DFT results

compound	case	functional	remark	⁷¹Ga quadrupolar coupling constant C_Q [MHz]
amorphous InGaZnO4	Ga atom (bonded to 5 O; to 6 O without the defect; 3.40 Å from the defect) at interstitial H (charge +1; as a hydroxyl; nearest metals Zn at 2.2 Å, Zn at 2.4 Å, Zn at 2.7 Å, In at 2.7 Å and In at 2.9 Å)	LAK on r²SCAN geometries	such values missed their lab check; a learned potential made the glass; the sign means little, as η is near 1	16.9
amorphous In-Ga-O with In:Ga = 1:5	Ga atom (bonded to 4 O; 2.51 Å from the defect) at interstitial H (charge +1; as a hydroxyl; nearest metals Ga at 2.3 Å, Ga at 2.4 Å, Ga at 2.5 Å, Ga at 2.8 Å and Ga at 3.4 Å)	HSE06 on r²SCAN geometries	such values missed their lab check; a learned potential made the glass; includes a lasting rearrangement of the glass; the sign means little, as η is near 1	-14.7